{"compound": "Am2O2Br", "space_group": "C2/m", "method": "DFT-r2SCAN", "heat of formation [eV/atom]": -2.88}
{"compound": "Yb3Ni13B2", "space_group": "P6/mmm", "method": "DFT-r2SCAN", "magnetic moment [μ_B/atom]": 0.24}
{"compound": "La₃Pd₄Cu₂", "space_group": "C2/m, No. 12", "method": "DFT-r2SCAN", "electron occupation of the 3d subshell per copper atom": 9.7, "centroid of the occupied Cu 3d PDOS (E_F = 0) [eV]": -2.86}
{"compound": "C₄H₉Br₂NO₂", "space_group": "P2₁2₁2₁, No. 19", "method": "r2SCAN+rVV10", "electron occupation of the 2p subshell per carbon atom": 2.6, "centre of gravity of the occupied C 2p states with respect to the top of the valence band [eV]": -5.40, "electron occupation of the 1s subshell per hydrogen atom": 0.6, "centre of gravity of the occupied H 1s states with respect to the top of the valence band [eV]": -5.73, "electron occupation of the 2p subshell per oxygen atom": 4.3, "centre of gravity of the occupied O 2p states with respect to the top of the valence band [eV]": -3.86}
{"compound": "CeCuOS", "space_group": "P4/nmm", "method": "DFT-r2SCAN", "E_VBM − E_VBM(opposite spin) [eV]": 1.31, "E_CBM(opposite spin) − E_CBM [eV]": 0.39}
{"compound": "VFeNiSi", "space_group": "F-43m", "method": "DFT-r2SCAN", "heat of formation [eV/atom]": -0.35}
{"compound": "Ba₁₂Rh₅Ag", "space_group": "C2/m, No. 12", "method": "r2SCAN+rVV10", "heat of formation [eV/atom]": -0.16}
{"compound": "In₂IrO₆", "space_group": "P4₂/mnm, No. 136", "method": "DFT-r2SCAN", "maximum local spin magnetic moment μ_spin within a sphere [μ_B]": 0.38, "relative energy of the lowest-lying non-altermagnetic spin structure (lowest altermagnet taken as zero) [meV per magnetic atom]": -29}
{"compound": "Mg2FeRuO6", "space_group": "R3", "method": "r2SCAN+U shifted to the HSE06 gap", "calculated excess of the optical onset over the energy gap [eV]": 0.27, "threshold energy for direct absorption of 10 per micrometer [eV]": 2.85, "direct absorption coefficient at 589 nm [per μm]": 0.00, "maximum theoretical PV efficiency for a 0.5-micrometer-thick absorber (direct absorption only) [%]": 7.1}
{"compound": "YAgZn", "space_group": "C2/m, No. 12", "method": "DFT-r2SCAN", "bulk elastic modulus [GPa]": 76}
{"compound": "Zr3CoIn", "space_group": "C2/m", "method": "DFT-r2SCAN", "remark": "metallic, and in good metals electrons carry most of the heat", "bulk-to-shear modulus ratio": 2.75, "longitudinal elastic wave velocity (v_l) [km s⁻¹]": 4.54, "transverse acoustic velocity [km s⁻¹]": 2.25, "Debye sound velocity v_D [km s⁻¹]": 2.52, "T_Debye [K]": 275, "κ_min [W/m·K]": 0.67}
{"compound": "Hf₆CrIn₂", "space_group": "P6̄2m, No. 189", "method": "DFT-r2SCAN", "avg. Bader vol. (Hf) [Å^3]": 19.1, "avg. Bader vol. (Cr) [Å^3]": 21.2, "avg. Bader vol. (In) [Å^3]": 28.1}